Computed values

LDA gives a Hf-for-Ti substitution (Hf_Ti) in TiReFeCo (P4mm) (25% Hf doping) (remark: doubtful) a total spin magnetic moment of the cell of 0.978 Bohr magnetons.